Computed values

orthorhombic SnPN3 (Amm2, orthorhombic) was studied in GGA-PBE (remark: doubtful: it includes the strain energy of another functional's geometry), where its formation energy equals 0.1 eV per atom. trigonal Ti2NbN3 (P-3m1, trigonal) was studied in GGA-PBE (remark: doubtful: it includes the strain energy of another functional's geometry), where its formation energy equals -1.5 eV per atom. rhombohedral LiBiSe3 (R-3c, rhombohedral) was studied in r2SCAN+D4 (remark: doubtful: it includes the strain energy of another functional's geometry), where its formation energy equals -0.3 eV per atom. Within optB88-vdW, hexagonal TiSiC2 (P63mc, hexagonal) (remark: doubtful: it includes the strain energy of another functional's geometry) is found to have a formation energy of -0.2 eV per atom. tetragonal CdTiO2Te (P4/mmm, tetragonal) was studied in MACE-MPA-0 (machine-learned potential), where its formation energy equals -1.5 eV per atom. Within GGA-PBEsol, orthorhombic WReO6 (Cmmm, orthorhombic) is found to have a formation energy of -1.9 eV per atom. CoNi3Si8 (Pm-3m) was studied in PET-OMat-S (machine-learned potential), where its formation energy equals -0.4 eV per atom. Within PBE+U, monoclinic RbCoW2O8 (C2/m, monoclinic) is found to have a formation energy of -1.9 eV per atom. L12 MnNi3 (Pm-3m, cubic) was studied in GGA-PBEsol (remark: doubtful: it includes the strain energy of another functional's geometry), where its formation energy equals -0.1 eV per atom. Within PET-OMat-S (machine-learned potential), IrCuAl (F-43m) is found to have a formation energy of 0.0 eV per atom. Within PET-OMAD-S (machine-learned potential), tetragonal TiWN (P4/nmm, tetragonal) is found to have a formation energy of -0.4 eV per atom. Within GGA-PBE, hexagonal Na2NiSn3 (P63/mmc, hexagonal) is found to have a formation energy of -0.1 eV per atom. hexagonal YCuAl (P-62m, hexagonal) was studied in GGA-PBE (remark: doubtful: it includes the strain energy of another functional's geometry), where its formation energy equals -0.5 eV per atom. rhombohedral Zr3Sn3N8 (R3, rhombohedral) was studied in PET-OMAD-S (machine-learned potential), where its formation energy equals -0.6 eV per atom. Within PET-OMat-S (machine-learned potential), orthorhombic In2Ga2P3Sb (Amm2, orthorhombic) is found to have a formation energy of -0.2 eV per atom. Within PET-OMat-S (machine-learned potential), Cd2SSe (P4/mmm) is found to have a formation energy of -0.5 eV per atom.